DFT results

DFT-r2SCAN gives BaZn2AlSi (I4mm) an electron occupation of the 5p subshell per barium atom of 6.0, an occupied Ba 5p band center relative to the Fermi level of -13.22 eV, an electron occupation of the 3d subshell per zinc atom of 10, an occupied Zn 3d band center relative to the Fermi level of -7.35 eV, an electron occupation of the 3p subshell per aluminum atom of 3.0 and an occupied Al 3p band center relative to the Fermi level of -2.41 eV.
r²SCAN+rVV10 gives ordered Sr3As1.5P0.5 (P2_1/c, No. 14) an electron occupation of the 4s subshell per arsenic atom of 1.8, an occupied As 4s band center relative to the valence band maximum of -8.85 eV, an electron occupation of the 4p subshell per arsenic atom of 4.9, an occupied As 4p band center relative to the valence band maximum of -0.75 eV, an electron occupation of the 3p subshell per phosphorus atom of 5.0 and an occupied P 3p band center relative to the valence band maximum of -0.90 eV.
DFT-r2SCAN predicts that PaK2Te3O12 (R-3m, No. 166) has an electron occupation of the 5s subshell per tellurium atom of 0.8, an occupied Te 5s band center relative to the Fermi level of -11.13 eV, an electron occupation of the 5p subshell per tellurium atom of 1.2, an occupied Te 5p band center relative to the Fermi level of -7.90 eV, an electron occupation of the 2p subshell per oxygen atom of 4.8 and an occupied O 2p band center relative to the Fermi level of -4.70 eV.
DFT-r2SCAN predicts that In2Ag3MgY3 (Amm2, No. 38) has an electron occupation of the 4d subshell per yttrium atom of 2.1, an occupied Y 4d band center relative to the Fermi level of -1.83 eV, an electron occupation of the 4d subshell per silver atom of 9.7, an occupied Ag 4d band center relative to the Fermi level of -5.37 eV, an electron occupation of the 5s subshell per indium atom of 1.3 and an occupied In 5s band center relative to the Fermi level of -5.81 eV.
DFT-r2SCAN predicts that Ga6V5Ta (P2/m, No. 10) has an electron occupation of the 5d subshell per tantalum atom of 4.2, an occupied Ta 5d band center relative to the Fermi level of -2.81 eV, an electron occupation of the 3d subshell per vanadium atom of 3.9, an occupied V 3d band center relative to the Fermi level of -2.05 eV, an electron occupation of the 4s subshell per gallium atom of 1.0 and an occupied Ga 4s band center relative to the Fermi level of -7.68 eV.
DFT-r2SCAN gives Pd7Ga (Fm-3m) an electron occupation of the 4d subshell per palladium atom of 9.3, an occupied Pd 4d band center relative to the Fermi level of -2.61 eV, an electron occupation of the 4s subshell per gallium atom of 1.2, an occupied Ga 4s band center relative to the Fermi level of -6.68 eV, an electron occupation of the 4p subshell per gallium atom of 2.0 and an occupied Ga 4p band center relative to the Fermi level of -3.71 eV.
r²SCAN+rVV10 predicts that Sn3Tl2Te4 (C2/m, No. 12) has an electron occupation of the 6s subshell per thallium atom of 1.8, an occupied Tl 6s band center relative to the Fermi level of -5.71 eV, an electron occupation of the 6p subshell per thallium atom of 1.2, an electron occupation of the 5s subshell per tin atom of 1.8, an occupied Sn 5s band center relative to the Fermi level of -6.41 eV and an electron occupation of the 5p subshell per tin atom of 2.0.
DFT-r2SCAN predicts that AuAg3Y4 (P4/mmm, No. 123) has an electron occupation of the 4d subshell per yttrium atom of 2.1, an occupied Y 4d band center relative to the Fermi level of -2.08 eV, an electron occupation of the 4d subshell per silver atom of 9.7, an occupied Ag 4d band center relative to the Fermi level of -5.22 eV, an electron occupation of the 5d subshell per gold atom of 9.6 and an occupied Au 5d band center relative to the Fermi level of -5.07 eV.